Computed values

| Formula | Symmetry | Functional | Volume [Å³ per atom] |
|---|---|---|---|
| intermetallic Ti2WCo | Cmmm | r²SCAN | 14.6 |